bare Rh(111), band of the Rh-O stretch of O bonded to Mo and Rh (one mode per cell) at the reacting site after the step MoO2Cl* → MoO2* + Cl* (earlier: MoO2Cl2 dissociates at its bond to Cl), 1.0 nm² cell by PBEsol (remark: such values missed their lab check in r2SCAN+rVV10; the product may have lower forms) -> harmonic wavenumber 357 1/cm
a perfect crystal of fluorite NiSi2, pulled normal to (113) at 0 K with the lateral lattice held and no shear, in its smallest cell, which allows no slip by PBEsol (remark: not checked against measurements) -> highest normal stress reached in ideal tensile deformation 26.1 GPa
amorphous SiO_x (x = 1.75) in a supercell of composition Si40O70, reaction Si-O + HCl → Si-Cl + H-O of one molecule with one Si-O bond, at one 1.62 Å bond picked as typical, with the attacked Si bonded to 4 O, and the leaving O to 2 Si at an angle of 127° to the bond by r²SCAN+rVV10 (remark: this method missed its lab check on reaction energies; the glass is a bond-switching model) -> ΔrG at 25 °C and gas partial pressures of 1 bar each 1.71 eV, ΔrG at 400 °C and gas partial pressures of 1 bar each 2.28 eV, ΔrG at 900 °C and gas partial pressures of 1 bar each 3.00 eV
α-cristobalite SiO2(101) slab with single (Q3) silanols at a coverage of 4.9 nm⁻², C atom (in C4H10InO3; bonded to 2 H, C and In) of the adsorbed product of the step O-InEt2* + O3 → O-InEt(OOOEt)* (earlier: InEt3 binds at O-H and loses Et as C2H6), coverage 0.61 per nm² by r²SCAN ΔSCF on r²SCAN+rVV10 geometries (remark: its lab check passed, but had no case like this; the product may have lower forms) -> EB(C 1s) (adsorbate-free surface E_vac = 0, calibrated to one experimental line) 289.95 eV
gaseous IrCp(PF3), name: (cyclopentadienyl)(trifluorophosphine)iridium by binary-encounter-Bethe (BEB) theory on G0W0 levels//ωB97X-D3(BJ) (remark: not checked against measurements; a ground state's spin is unsure) -> Maxwellian electron-impact ionization rate coefficient at Te = 2 eV 1.3e-15 m³/s, Maxwellian electron-impact ionization rate coefficient at Te = 3 eV 7.8e-15 m³/s, Maxwellian electron-impact ionization rate coefficient at Te = 5 eV 4e-14 m³/s, Maxwellian electron-impact ionization rate coefficient at Te = 10 eV 1.8e-13 m³/s
outward diffusion of H at the Si-terminated ZrSi2(021) surface, axes c < a < b, 1.6 H atoms/nm², from its most stable site 2.58 to 5.16 Å deep to that up to 2.58 Å deep, no tunneling by r²SCAN+rVV10 + harmonic transition-state theory on rescaled rev-vdW-DF2 geometries and vibrations (remark: not checked against measurements) -> decadic logarithm of the 200 °C rate coefficient in s⁻¹ 10.6, decadic logarithm of the 300 °C rate coefficient in s⁻¹ 11.0, decadic logarithm of the 400 °C rate coefficient in s⁻¹ 11.4
gaseous IrOF2, name: difluorooxoiridium by binary-encounter-Bethe (BEB) theory on G0W0 levels//ωB97X-D3(BJ) (remark: not checked against measurements) -> total electron-impact ionization cross section at 12 eV 0.185 Å², total electron-impact ionization cross section at 15 eV 0.721 Å², total electron-impact ionization cross section at 20 eV 2.31 Å², total electron-impact ionization cross section at 30 eV 5.08 Å², total electron-impact ionization cross section at 50 eV 7.77 Å², total electron-impact ionization cross section at 70 eV 8.76 Å²
amorphous InGaZnO4 with a surface OH density of 6.9 nm⁻², those unreacted O-H bonds that were held in place (2 per cell) around the step O-SiH2(NEt2)* + H2O → O-SiH2(OH)* + HNEt2 (earlier: SiH2(NEt2)2 binds at O-H and loses NEt2 as HNEt2), 1.2 nm² cell by finite-field PBEsol (remark: not checked against measurements; one small patch, and a learned potential made the glass; the product may have lower forms; each bond is taken as a local mode) -> total IR intensity of their stretching modes after the reaction step (electric field normal to the surface) 23 km/mol